r2SCAN run on Cu2SiS3 [Cmc21, #36], ε_[100] = -1%, uniaxial finished: energy relative to the unstrained cell = 0.598 meV/atom, uniaxial stress, positive in tension = -1.093 GPa
r2SCAN run on Pb2SnSTe2 [P3m1, #156], under biaxial strain of -1.6% in the (0001) plane finished: energy relative to the unstrained cell = 4.865 meV/atom, mean in-plane stress, positive in tension = -1.252 GPa
r²SCAN+rVV10 run on Zn5S2SeTe2 [Cm, #8], under biaxial strain of +1% in the (001) plane finished: energy relative to the unstrained cell = 1.432 meV/atom, mean in-plane stress, positive in tension = 0.976 GPa
PBEsol run on Ra2LaSbO6 [R-3, #148], ε_[11-20] = -1.5%, uniaxial finished: energy relative to the unstrained cell = 1.623 meV/atom, uniaxial stress, positive in tension = -2.058 GPa
r2SCAN run on MgZnO2 [R-3m], +5.4% shear strain between [0001] and [11-20] finished: energy relative to the unstrained cell = 6.588 meV/atom, shear stress = 4.130 GPa
optB88-vdW run on Cd3ZnO4 [Pm, #6], applied [001]–[010] shear of +5.4% finished: energy relative to the unstrained cell = 2.587 meV/atom, shear stress = 1.006 GPa
OFR2 run on L21 NbFe2Al, under biaxial strain of -2% in the (110) plane finished: energy relative to the unstrained cell = 16.44 meV/atom, mean in-plane stress, positive in tension = -10.43 GPa
PBEsol run on Cs2PbBrI3 [Immm, #71], under biaxial strain of +1.6% in the (001) plane finished: energy relative to the unstrained cell = 2.582 meV/atom, mean in-plane stress, positive in tension = 0.502 GPa
rVV10 run on In4SeS3 [Cm, #8], +1% (100) biaxial strain, out-of-plane dimension fixed finished: energy relative to the unstrained cell = 1.529 meV/atom, mean in-plane stress, positive in tension = 0.842 GPa
PET-OMAD-S (machine-learned potential) run on InGa3PSb3 [P3m1], -2% uniaxial strain along [1-100] finished: energy relative to the unstrained cell = 2.069 meV/atom, uniaxial stress, positive in tension = -1.187 GPa
LDA run on sanmartinite (ZnWO4), ε_[001] = +2.4%, uniaxial finished: energy relative to the unstrained cell = 4.059 meV/atom, uniaxial stress, positive in tension = 5.062 GPa
PET-OMAD-S (machine-learned potential) run on hcp Ru, ε_[11-20] = -3%, uniaxial finished: energy relative to the unstrained cell = 20.34 meV/atom, uniaxial stress, positive in tension = -16.82 GPa
HSE06 run on Cu2SnTe3 [Imm2], +2% biaxial strain in the (010) plane finished: energy relative to the unstrained cell = 6.690 meV/atom, mean in-plane stress, positive in tension = 1.800 GPa
r2SCAN run on SrCa2F6 [P-31m, #162], under biaxial strain of +1.6% in the (0001) plane finished: energy relative to the unstrained cell = 1.787 meV/atom, mean in-plane stress, positive in tension = 1.086 GPa
LDA run on BN [Fmm2, #42], applied [100]–[010] shear of +4.5% finished: energy relative to the unstrained cell = 0.708 meV/atom, shear stress = 0.579 GPa
PBEsol run on YSF [Pnma, #62], under biaxial strain of -1% in the (001) plane finished: energy relative to the unstrained cell = 1.417 meV/atom, mean in-plane stress, positive in tension = -1.161 GPa